DFT results

DFT-PBE run on D022 VAl3 in I4/mmm, (100) surface, 3.8 Å film finished: surface energy γ = 1.91 J/m²
PBEsol+D3 run on CdZn2SSe2 in P3m1, (11-20) surface, 6.0 Å film (remark: doubtful: it includes the strain energy of another functional's geometry) finished: surface energy γ = 0.72 J/m²
DFT-PBEsol run on GaAl5(100) slab in C2/m, no. 12, 6.0 Å film finished: surface energy γ = 1.09 J/m²
DFT (LDA) run on Sc2TiSiO7(010) slab in Cm, no. 8, 12.9 Å film finished: surface energy γ = 1.47 J/m²
DFT (LDA) run on Zr3Al(111) slab in Pm-3m, no. 221, 7.5 Å film (remark: doubtful: it includes the strain energy of another functional's geometry) finished: surface energy γ = 1.96 J/m²
SCAN run on SrCeO3(11-20) slab in P3m1, no. 156, 9.6 Å film (remark: doubtful: it includes the strain energy of another functional's geometry) finished: surface energy γ = 0.98 J/m²
DFT-PBE run on CuAl(110) slab in P4/mmm, no. 123, 6.2 Å film finished: surface energy γ = 1.14 J/m²
PET-OMat-S (machine-learned potential) run on zinc-blende GaP in F-43m, (110) surface, 5.8 Å film finished: surface energy γ = 0.79 J/m²; vs experiment: surface energy = 1.9 J/m² (zinc-blende, (110) face)